When Fd-3m Ge(110) on F-43m ZnSe(110) is calculated with r2SCAN+rVV10 with dielectric-dependent hybrid r2SCAN band edges (remark: this method missed its lab check), the conduction offset (film less substrate) is -0.39 eV. In experiments on the interface of Ge with ZnSe, the conduction band offset is 0.51 eV (ZnSe's edge is the higher, average of several measurements, amorphous and crystalline Ge, photoemission). We ran r2SCAN+rVV10 with HSE06 band edges on F-43m BeTe(110) on I-42d CuInSe<sub>2</sub>(110) (remark: this method missed its lab check) and found that its conduction offset (film less substrate) is 1.64 eV. When F-43m InAs(100) on F-43m GaSb(100), fit 2 is calculated with HSE06 (remark: this method missed its lab check), the conduction offset (film less substrate) is -0.96 eV. Experiment gives the interface of InAs with GaSb a conduction band offset of 0.88 eV (GaSb's edge is the higher, 300 K). When F-43m GaSb(110) on I-42d CuGaTe2(110) is calculated with r2SCAN+rVV10 with HSE06 band edges (remark: this method missed its lab check), the conduction offset (film less substrate) is -0.17 eV. When F-43m GaSb(110) on F-43m AlSb(110) is calculated with r2SCAN+rVV10 with dielectric-dependent hybrid r2SCAN band edges (remark: this method missed its lab check), the conduction offset (film less substrate) is -0.57 eV. When the interface of GaSb with AlSb is measured, the conduction band offset is 0.487 eV (AlSb's edge is the higher, 300 K). When R-3m TlBiTe<sub>2</sub>(10-14) on Immm Sr<sub>2</sub>PdO<sub>3</sub>(001) is calculated with r2SCAN+rVV10 with HSE06 band edges, the conduction offset (film less substrate) is -1.16 eV. We ran r2SCAN+rVV10 on F-43m AlAs(110) on F-43m BeTe(110) (remark: this method missed its lab check) and found that its conduction offset (film less substrate) is -0.67 eV. When I-42d CuGaSe<sub>2</sub>(110) on F-43m ZnS(110) is calculated with r2SCAN+rVV10 with dielectric-dependent hybrid r2SCAN band edges (remark: this method missed its lab check), the conduction offset (film less substrate) is -0.98 eV. We ran HSE06 on F-43m AlSb(110) on I-42d CuAlTe<sub>2</sub>(110) (remark: this method missed its lab check) and found that its conduction offset (film less substrate) is -0.20 eV. We ran r2SCAN+rVV10 with HSE06 band edges on I-42d CuInS<sub>2</sub>(110) on F-43m GaAs(110) (remark: this method missed its lab check) and found that its conduction offset (film less substrate) is -0.66 eV. When F-43m GaP(110) on I-42d CuInS<sub>2</sub>(110) is calculated with HSE06 (remark: this method missed its lab check), the conduction offset (film less substrate) is 1.03 eV. When F-43m AlAs(110) on Fd-3m Si(110) is calculated with r2SCAN+rVV10 with dielectric-dependent hybrid r2SCAN band edges (remark: this method missed its lab check), the conduction offset (film less substrate) is 0.42 eV. We ran HSE06 on F-43m CdS(110) on I-42d CuGaTe<sub>2</sub>(110) (remark: this method missed its lab check) and found that its conduction offset (film less substrate) is -0.81 eV. When F-43m AlAs(110) on I-42d CuAlSe<sub>2</sub>(110) is calculated with HSE06 (remark: this method missed its lab check), the conduction offset (film less substrate) is -0.09 eV. We ran r2SCAN+rVV10 with dielectric-dependent hybrid r2SCAN band edges on F-43m AlP(110) on F-43m ZnS(110) (remark: this method missed its lab check) and found that its conduction offset (film less substrate) is -0.50 eV. When F-43m CdSe(100) on F-43m InP(100), fit 2 is calculated with r2SCAN+rVV10 with dielectric-dependent hybrid r2SCAN band edges (remark: this method missed its lab check), the conduction offset (film less substrate) is -0.08 eV. We ran r2SCAN+rVV10 on F-43m CdSe(110) on F-43m AlSb(110) (remark: this method missed its lab check) and found that its conduction offset (film less substrate) is -1.43 eV. We ran r2SCAN+rVV10 on I-42d CuAlS2(110) on F-43m ZnS(110) (remark: this method missed its lab check) and found that its conduction offset (film less substrate) is 0.48 eV. When I-42d CuAlTe<sub>2</sub>(110) on F-43m CdSe(110) is calculated with r2SCAN+rVV10 with dielectric-dependent hybrid r2SCAN band edges (remark: this method missed its lab check), the conduction offset (film less substrate) is 1.62 eV. When F-43m GaAs(100) on F-43m BeTe(100), fit 2 is calculated with r2SCAN+rVV10 (remark: this method missed its lab check), the conduction offset (film less substrate) is -1.23 eV. We ran r2SCAN+rVV10 on I-42d CuAlTe<sub>2</sub>(110) on I-42d CuInSe<sub>2</sub>(110) (remark: this method missed its lab check) and found that its conduction offset (film less substrate) is 1.75 eV. We ran r2SCAN+rVV10 with dielectric-dependent hybrid r2SCAN band edges on F-43m CdS(110) on F-43m CdSe(110) (remark: this method missed its lab check) and found that its conduction offset (film less substrate) is 0.20 eV. We ran r2SCAN+rVV10 on F-43m ZnTe(100) on F-43m AlSb(100), fit 2 (remark: this method missed its lab check) and found that its conduction offset (film less substrate) is 0.37 eV. We ran r2SCAN+rVV10 on Fd-3m Si(100) on Fd-3m Ge(100), fit 2 (remark: this method missed its lab check) and found that its conduction offset (film less substrate) is -0.36 eV. Measurements on the interface of Si with Ge find a conduction band offset of 0.05 eV (in size, (001) face, Ge deposited by CVD on (001) Si, probably not pseudomorphic, reverse-bias capacitance). We ran r2SCAN+rVV10 with dielectric-dependent hybrid r2SCAN band edges on F-43m GaN(110) on F-43m BP(110) (remark: this method missed its lab check) and found that its conduction offset (film less substrate) is -0.78 eV. When Fd-3m Si(110) on I-42d CuInS<sub>2</sub>(110) is calculated with r2SCAN+rVV10 with HSE06 band edges (remark: this method missed its lab check), the conduction offset (film less substrate) is 0.35 eV. When F-43m BeSe(110) on I-42d CuGaS<sub>2</sub>(110) is calculated with r2SCAN+rVV10 with dielectric-dependent hybrid r2SCAN band edges (remark: this method missed its lab check), the conduction offset (film less substrate) is 0.83 eV. We ran r2SCAN+rVV10 on F-43m ZnTe(110) on F-43m CdS(110) (remark: this method missed its lab check) and found that its conduction offset (film less substrate) is 1.29 eV. When I-42d CuAlSe<sub>2</sub>(110) on F-43m ZnS(110) is calculated with r2SCAN+rVV10 with dielectric-dependent hybrid r2SCAN band edges (remark: this method missed its lab check), the conduction offset (film less substrate) is -0.05 eV. We ran r2SCAN+rVV10 with HSE06 band edges on Fd-3m Ge(110) on F-43m AlAs(110) (remark: this method missed its lab check) and found that its conduction offset (film less substrate) is -0.01 eV. As measured, the interface of Ge with AlAs has a conduction band offset of 0.55 eV (AlAs's edge is the higher, 300 K). We ran r2SCAN+rVV10 with HSE06 band edges on F-43m ZnS(100) on F-43m GaP(100), fit 2 (remark: this method missed its lab check) and found that its conduction offset (film less substrate) is 0.50 eV. When Fd-3m Si(110) on I-42d CuGaSe<sub>2</sub>(110) is calculated with r2SCAN+rVV10 with HSE06 band edges (remark: this method missed its lab check), the conduction offset (film less substrate) is -0.06 eV.